Within r²SCAN+rVV10, K2CuAs (space group Cmcm, #63) is found to have a calculated direct gap E_g^dir of 1.42 eV.
Within r²SCAN+rVV10, Hg2Sb2HBr (space group R3m, #160) is found to have a calculated direct gap E_g^dir of 0.09 eV.
Within DFT-r2SCAN, LiTlO2 (space group I41/amd, #141) is found to have a calculated direct gap E_g^dir of 1.74 eV.
Within DFT-HSE06, Ra2GaPN4 (space group I-4) is found to have a calculated direct gap E_g^dir of 3.84 eV.
Experimentally, Na2CO3 (C2/m) has a density of 2510 kg/m³ (323 to 373 K). Within DFT-HSE06, natrite (Na2CO3) is found to have a calculated direct gap E_g^dir of 5.84 eV, a calculated density of 2.54 g cm⁻³ and an energy relative to competing phases of -228 meV atom⁻¹.
Within DFT-HSE06, Ac3AlS6 (space group Cmc21, #36) is found to have a calculated direct gap E_g^dir of 3.38 eV.
Within r²SCAN+D4, SbS3F5 (space group C2, #5) is found to have a calculated direct gap E_g^dir of 0.72 eV.
As measured, LiBeAs (ZrSiS type, P4/nmm) has a density of 3.41 g/cm³ (single crystal). LiBeAs (space group Pnma, #62) was studied in DFT-HSE06, where its calculated direct gap E_g^dir equals 2.29 eV, its calculated density equals 3.66 g cm⁻³ and its energy relative to competing phases equals 19 meV atom⁻¹.
Within DFT-HSE06, In3SnPSe3 (space group P3m1, #156) is found to have a calculated direct gap E_g^dir of 0.88 eV.
CsLaO2 (space group P63/mmc, #194) was studied in DFT-HSE06, where its calculated direct gap E_g^dir equals 4.32 eV.
HfNI (space group R-3m) was studied in HSE06+D3, where its calculated direct gap E_g^dir equals 3.04 eV, its calculated density equals 8.96 g cm⁻³ and its energy relative to competing phases equals -102 meV atom⁻¹.
Within DFT-HSE06, RbSbBrF3 (space group P-1, #2) is found to have a calculated direct gap E_g^dir of 4.94 eV.
Within DFT-HSE06, Cs2Pd3S4 (space group Fmmm) is found to have a calculated direct gap E_g^dir of 2.53 eV.
Si4O7S (space group P1) was studied in r²SCAN+rVV10, where its calculated direct gap E_g^dir equals 5.36 eV.
Within DFT-HSE06, KMn2PSe (space group I4mm) is found to have a calculated direct gap E_g^dir of 1.99 eV.
Within r²SCAN+rVV10, Ca3PdO4 (space group Immm, #71) is found to have a calculated direct gap E_g^dir of 2.58 eV.
In the lab, ZnSnO3 (R3c) shows a band gap of 3.4 eV. LiNbO3-type ZnSnO3 (space group R3c) was studied in DFT-HSE06, where its calculated direct gap E_g^dir equals 3.15 eV and its calculated band gap with SOC equals 3.14 eV.
Na2S (space group P63mc, #186) was studied in DFT-HSE06, where its calculated direct gap E_g^dir equals 3.16 eV.
NaLa2TaO6 (space group P21/c, #14) was studied in DFT-r2SCAN, where its calculated direct gap E_g^dir equals 4.64 eV.
KAlO2 (space group Ima2, #46) was studied in DFT-HSE06, where its calculated direct gap E_g^dir equals 5.63 eV.
Experimentally, Lu2ZnS4 (olivine type, Pnma) has a band gap of 3.7 eV. Lu2ZnS4 (space group Fd-3m) was studied in DFT-HSE06, where its calculated direct gap E_g^dir equals 1.72 eV, its calculated density equals 5.67 g cm⁻³ and its energy relative to competing phases equals 24 meV atom⁻¹.
PbIBr (space group Pnma, #62) was studied in DFT-HSE06, where its calculated direct gap E_g^dir equals 3.66 eV.
Within DFT-HSE06, Rb2InBrCl2 (space group I4/mmm) is found to have a calculated direct gap E_g^dir of 2.63 eV.
BaZnPF (space group P4/nmm) was studied in DFT-HSE06, where its calculated direct gap E_g^dir equals 1.22 eV.